Calculated properties

Task: estimate the DFT (PBEsol) result for orthorhombic CsRbLi₄AsP (space group Pmm2).
Answer: ΔE_f -0.56 eV atom⁻¹

Q: What does rev-vdW-DF2 give for rhombohedral intermetallic Ru₃Mo₃Al₂ (space group R32)?
A: The ΔE_f is -0.15 eV atom⁻¹.

Task: estimate the hybrid DFT (HSE06) result for monoclinic ZnHgSSe (space group Cc).
Answer: ΔE_f -0.59 eV atom⁻¹

Task: estimate the rev-vdW-DF2 result for tetragonal intermetallic CaZr₂Ru₂ (space group I4/mmm).
Answer: ΔE_f -0.20 eV atom⁻¹

Task: estimate the DFT (r2SCAN) result for tetragonal PtAl₄Ge (platinum aluminum germanide) (space group P4/mmm).
Answer: ΔE_f -0.51 eV atom⁻¹

Q: What does DFT (PBEsol) give for LaSc2InN (space group P4/mmm)?
A: The ΔE_f is -0.98 eV atom⁻¹.

Q: What does r2SCAN+D3(BJ)+SOC give for orthorhombic Zr₂CdN (zirconium cadmium nitride) (space group Cmcm)?
A: The ΔE_f is -1.14 eV atom⁻¹.

Q: What does rVV10 give for Zr2S3Te (space group Pmn21)?
A: The ΔE_f is -1.47 eV atom⁻¹.

Q: What does BEEF-vdW give for PbReF6 (space group R-3) (remark: doubtful: it includes the strain energy of another functional's geometry)?
A: The ΔE_f is -2.27 eV atom⁻¹.

Task: estimate the r2SCAN+D3(BJ) result for trigonal In₂H₂IBr₃ (space group P3m1).
Answer: ΔE_f -0.37 eV atom⁻¹

Task: estimate the MACE-MPA-0 (machine-learned potential) result for Sr4PbTe4Se (space group Cm).
Answer: ΔE_f -1.55 eV atom⁻¹

Task: estimate the DFT (PBEsol) result for tetragonal Ag₂SI₄ (space group I4/m).
Answer: ΔE_f -0.20 eV atom⁻¹

Q: What does DFT (PBEsol) give for rhombohedral Sc₂Ga₂AlN₅ (scandium gallium aluminum nitride) (space group R3m)?
A: The ΔE_f is -1.11 eV atom⁻¹.

Task: estimate the GAM result for Na5InO4 (space group C2/m) (remark: doubtful: it includes the strain energy of another functional's geometry).
Answer: ΔE_f -1.12 eV atom⁻¹

Q: What does hybrid DFT (HSE06) give for tetragonal intermetallic SrMg₆Al₂ (space group P4/mmm) (remark: doubtful: it includes the strain energy of another functional's geometry)?
A: The ΔE_f is -0.08 eV atom⁻¹.

Q: What does DFT (PBEsol) give for monoclinic intermetallic La₄Ni₃Ir (space group Pm)?
A: The ΔE_f is -0.30 eV atom⁻¹.

Q: What does DFT (PBEsol) give for monoclinic Na₂HOBr (space group P2₁/m)?
A: The ΔE_f is -1.49 eV atom⁻¹.

Task: estimate the DFT (PBEsol) result for YScNb2Ge2 (space group P4mm).
Answer: ΔE_f -0.68 eV atom⁻¹

Task: estimate the DFT (PBEsol) result for rhombohedral SrAl₂HfO₆ (strontium aluminum hafnium oxide) (space group R3).
Answer: ΔE_f -3.16 eV atom⁻¹

Q: What does DFT (PBEsol) give for orthorhombic Y₂Ag₃Pt₃P₂ (yttrium silver platinum phosphide) (space group Fmm2)?
A: The ΔE_f is -0.65 eV atom⁻¹.

Q: What does DFT-LDA give for monoclinic Ca₄As₂ClBr (space group P2/m) (remark: doubtful: it includes the strain energy of another functional's geometry)?
A: The ΔE_f is -1.73 eV atom⁻¹.

Q: What does DFT (PBEsol) give for trigonal Ti₂SnO₆ (titanium tin oxide) (space group P-31m)?
A: The ΔE_f is -2.66 eV atom⁻¹.

Task: estimate the r2SCAN+SOC result for tetragonal intermetallic Sc₂Au₂CdCu (space group I4/mmm).
Answer: ΔE_f -0.58 eV atom⁻¹

Task: estimate the SevenNet-l3i5 (machine-learned potential) result for thortveitite-type Sc₂Ge₂O₇ (space group C2/m).
Answer: ΔE_f -2.54 eV atom⁻¹